Calculated properties

- an extra Pb atom in fluorosilicate glass (SiOF) with 7% F, charge +1, mean over cells: r²SCAN (remark: the glass is a bond-switching model) Bader charge of lead (Pb) at the saddle point of the diffusion hop 0.88 e, total magnetic moment at the transition state of migration 1 μB, Pb nearest-neighbor distance at the top of the migration barrier 2.44 angstrom, E_strain(TS) of the amorphous host, migration 0.96 eV
- Ge (Fd-3m), substitutional Pb on the Ge site at the (111) extrinsic stacking fault, q = 0: r2SCAN (VASP) lead Bader net charge at the nearest site to the fault plane 0.1 e, closest lead–germanium contact at the position nearest the plane of the fault 2.635 angstrom, off-center displacement of Pb at the site closest to the fault plane 0.00 angstrom, lead Bader net charge away from the fault (bulk-like site) 0.1 e, shortest Pb–Ge bond length far from the fault 2.640 angstrom, distance of the Pb atom from its ideal site in the bulk-like region far from the fault 0.00 angstrom
- single Pb atom on S-deficient freestanding monolayer 1H-MoS2, one S atom removed from the top surface, where the adatom comes to rest after approaching the upper face: r2SCAN+rVV10 QTAIM charge of Pb 0.59 e, Pb magnetic moment (Hirshfeld) 0.21 μB, total spin moment of the cell 2 μB, shortest Pb–Mo distance d_min 3.07 angstrom
- one Pb atom on free-standing monolayer h-BN with a Stone-Wales defect, where it lands from below: r2SCAN+rVV10 (remark: the atom heals the defect) QTAIM charge of Pb 0.03 e, Pb magnetic moment (Hirshfeld) 1.71 μB, total spin moment of the cell 2 μB, shortest Pb–N distance d_min 2.77 angstrom